Computed values

[HSE06 + spin-orbit coupling] monoclinic indium(III) selenide (In2Se3) (space group Cc), valence-band holes: (S²σ/τ)_max at T = 300 K subject to abs(S) ≥ 100 μV/K = 6.1 ×10¹⁰ W/(m K² s)
[r2SCAN] trigonal calcium tantalum oxide Ca5Ta4O15 (space group P-3c1), at 600 K: heat-carrier mean free path (median) = 11 nm, median group velocity v_g of the heat carriers = 3.0 km/s, thermal-conductivity-weighted median phonon lifetime = 3.6 ps
[r2SCAN] tetragonal ordered Sr0.5Ca0.5O (space group P4/mmm): one-dimensional rms displacement of Sr atoms at 0 K = 0.037 Å, one-dimensional rms displacement of Ca atoms at 0 K = 0.049 Å, one-dimensional rms displacement of O atoms at 0 K = 0.063 Å
[r2SCAN] trigonal barium platinum iridium oxide BaPtIrO6 (space group P312): square root of the c-axis mean-square displacement (MSD) of O at 298 K = 0.115 Å, rms thermal displacement of O atoms normal to the c axis at 298 K = 0.094 Å
[r²SCAN+rVV10] hexagonal palladium dioxide (PdO2) (space group P63mc), at 600 K: median speed of heat-carrying phonons along the lowest-κ direction = 1.0 km/s, median relaxation time of heat-carrying phonons along the lowest-κ direction = 18 ps
[r²SCAN+U] trigonal MgCoTeO6 (space group P-31c), at 300 K: cubic-to-harmonic force ratio in percent at classical thermal displacements = 14, Γ_4ph as a percentage of Γ_total for heat-carrying phonons = 2, percent of lattice heat conduction due to interband phonon tunneling = 4
[r²SCAN+rVV10 and r²SCAN] cubic Cs3SbS3 (space group P213): maximum TSM electromechanical coupling k² = 0.4 %, maximum e_31,f = 0.05 C/m², highest figure of merit for piezoelectric energy harvesting = 0.03 GPa
[HSE06] rhombohedral thallium neodymium sulfide TlNdS2 (space group R-3m), valence-band holes: Seebeck coefficient α for a doping density of 1e+18/cm³ at 900 K = 506 μV K⁻¹, Seebeck coefficient α for a doping density of 1e+19/cm³ at 900 K = 311 μV K⁻¹, Seebeck coefficient α for a doping density of 1e+20/cm³ at 900 K = 140 μV K⁻¹
[r2SCAN] half-Heusler TbNiSb (space group F-43m) (remark: signs depend on the cell's orientation): r41 (ionic) = -0.72 pm/V
[r²SCAN+rVV10] Cu2HgSiTe3S (space group Cm), at 300 K: phonon frequency below which 50% of the heat is carried = 25 cm⁻¹, phonon frequency below which 90% of the heat is carried = 81 cm⁻¹
[r²SCAN + spin-orbit coupling] La2BiInO7 (space group Imma): undoped conductivity σ along lattice vector a divided by scattering time τ at 900 K = 0.0013 ×10¹⁸ per Ω m s, conductivity-to-relaxation-time ratio (undoped, b direction, 900 K) = 0.00085 ×10¹⁸ per Ω m s, intrinsic electrical conductivity in the c direction divided by the relaxation time at 900 K = 0.00089 ×10¹⁸ per Ω m s
[r2SCAN] SiS2 (space group Pna21), at 600 K: grain-interior phonon thermal conductivity parallel to a at 100 nm grain size = 2.6 W/(m·K), κ_L along b in a single 100 nm grain = 2.0 W/(m·K), single-grain lattice thermal conductivity κ_l (c axis, 100 nm grain) = 2.9 W/(m·K)